* Y2CBr2 (R-3m), at 600 K: r2SCAN+rVV10 lattice thermal conductivity 3.3 W/m-K, lattice thermal conductivity without isotope scattering 3.3 W/m-K, κ$_{ph}$ with boundary scattering for 100 nm grains 2.6 W/m-K, phononic thermal diffusivity 1.9 mm²/s, C$_{V}$/V 1.71 MJ/(m³ K), heat-capacity-weighted anharmonic linewidth (% of frequency) 4.0
* NbO(PO4) (P4/n), at 600 K: DFT (r2SCAN) phonon thermal conductivity in the a direction inside one 100 nm grain 4.3 W/m-K, lattice thermal conductivity along the b axis within a single 100 nm grain 4.3 W/m-K, lattice thermal conductivity along the c axis within a single 100 nm grain 3.1 W/m-K
* Cu$_{2}$CdGeTe$_{2}$S$_{2}$ (C2, monoclinic), for T = 300 K: DFT (r2SCAN) phonon thermal conductivity in the a direction inside one 100 nm grain 1.7 W/m-K, lattice thermal conductivity along the b axis within a single 100 nm grain 1.9 W/m-K, lattice thermal conductivity along the c axis within a single 100 nm grain 1.9 W/m-K
* CsLaS$_{2}$ (R$\bar{3}$m, rhombohedral): r2SCAN+rVV10 volume per atom 32 Å^3/atom
* ordered CuBSe$_{1.5}$S$_{0.5}$ (C2, monoclinic), for T = 300 K: DFT (r2SCAN) cubic-to-harmonic force ratio in percent at classical thermal displacements 16, percent 4-phonon contribution to τ⁻¹ of heat-carrying phonons 6, Wigner coherence term as a percentage of total κ$_{L}$ 2
* CrNbN (P4/nmm): DFT (r2SCAN) Cr-projected mean phonon frequency 255 cm⁻¹, Nb-projected mean phonon frequency 206 cm⁻¹, N-projected mean phonon frequency 545 cm⁻¹
* SnSi$_{2}$O$_{6}$ (C2/c, monoclinic), valence-band holes: r2SCAN+SOC Seebeck coefficient at 900 K and a carrier concentration of 1e+18 cm⁻³ 839 μV/K, Seebeck coefficient at 900 K and a carrier concentration of 1e+19 cm⁻³ 641 μV/K, Seebeck coefficient at 900 K and a carrier concentration of 1e+20 cm⁻³ 442 μV/K, Seebeck coefficient at 900 K and a carrier concentration of 1e+21 cm⁻³ 243 μV/K
* tolovkite (IrSbS): r2SCAN+SOC undoped Seebeck coefficient at 900 K in the density-of-states scattering model 677 μV/K
* Gd$_{2}$O$_{2}$Te (I4/mmm, tetragonal): DFT (r2SCAN) calculated energy gap 1.8 eV
* Bi2TeSe2 (R3m), holes: r2SCAN+SOC (remark: The undoped crystal's own electrons and holes change the coefficient by 10 μV/K or more up to 10¹⁸ per cm³ at 300 K, up to 10¹⁹ at 600 K and up to 10²⁰ at 900 K, and the second set's often at heavier doping and lower temperature too. Those values, of which some even have their sign reversed, hang on the gap, and on giving electrons and holes the same relaxation time. r2SCAN usually makes a gap too narrow. HSE06 gives these bands a gap of 0.06 eV) Seebeck coefficient at 300 K and a carrier concentration of 1e+18 cm⁻³ 111 μV/K, Seebeck coefficient at 300 K and a carrier concentration of 1e+19 cm⁻³ 219 μV/K, Seebeck coefficient at 300 K and a carrier concentration of 1e+20 cm⁻³ 140 μV/K, Seebeck coefficient at 300 K and a carrier concentration of 1e+21 cm⁻³ 39 μV/K
* ZnAl2S4 (Fd-3m), electrons: r2SCAN+SOC Seebeck coefficient at 300 K and a carrier concentration of 1e+18 cm⁻³ -479 μV/K, Seebeck coefficient at 300 K and a carrier concentration of 1e+19 cm⁻³ -285 μV/K, Seebeck coefficient at 300 K and a carrier concentration of 1e+20 cm⁻³ -118 μV/K, Seebeck coefficient at 300 K and a carrier concentration of 1e+21 cm⁻³ -34 μV/K
* ordered Ba$_{1.5}$Ca$_{0.5}$CoO$_{4}$ (P$\bar{3}$m1, trigonal): r2SCAN+U (remark: has imaginary modes) most negative phonon frequency -67 cm⁻¹, phonon cutoff frequency 819 cm⁻¹, frequency of the uppermost LO branch as q → 0 806 cm⁻¹